Task: estimate the HSE06 result for a Ga atom (bonded to 3 N at 1.94 Å; 2.0 Å from the defect's centre; 1.0 Å into the Al0.25Ga0.75N from the interface at the N face (000-1) of GaN) at an N vacancy (charge +1; 1.6 Å into the Al0.25Ga0.75N from the interface at the N face (000-1) of GaN) in a stack of pseudomorphic Al0.25Ga0.75N on GaN(0001) (remark: one small model of the interface; the alloy is an ordered stand-in).
Answer: IAO atomic charge of gallium in the electronic ground state 0.68 e

Task: estimate the HSE06 result for a Ga atom (bonded to 3 N at 1.91 to 1.93 Å and 1 S at 2.23 Å; bonded to the added S; 1.7 Å into the GaN from the interface at the N face (000-1) of GaN) at an N dangling bond (backed by three Ga) with S in place of the N (charge +1; spin moment 1 μB; 0.6 Å into the GaN from the interface at the N face (000-1) of GaN) in a stack of Al2SiO5/GaN(0001) (remark: one small model of the interface; its carriers may lie in a trap of the stack's own).
Answer: IAO atomic charge of gallium in the electronic ground state 0.75 e

Q: What does HSE06 give for a Ga atom (bonded to 3 O at 1.77 to 1.86 Å and 1 N at 2.10 Å; bonded to the added N; 4.2 Å into the amorphous InGaZnO4 from the interface) at an O vacancy with added N (charge +5; 3.5 Å into the amorphous InGaZnO4 from the interface) in a stack of a-Al2O3-coated a-InGaZnO4 (remark: one small model of the interface; includes a wider rearrangement of the stack; an unsure alignment; atoms move off their sites; the defect has rebonded away from its first site)?
A: The IAO atomic charge of gallium in the electronic ground state is 0.98 e.

Q: What does HSE06 give for a Ga atom (bonded to 1 O at 1.89 Å, 1 Cl at 2.26 Å and 2 As at 2.45 to 2.53 Å; bonded to the added Cl; 0.6 Å into the In0.5Ga0.5As from the interface) at a Ga dangling bond (backed by two As and one O) with added Cl (charge 0; 0.1 Å into the In0.5Ga0.5As from the interface) in a stack of Al2O3 on the cation-terminated In0.5Ga0.5As(001) surface (remark: one small model of the interface; the alloy is an ordered stand-in)?
A: The IAO atomic charge of gallium in the electronic ground state is 0.56 e.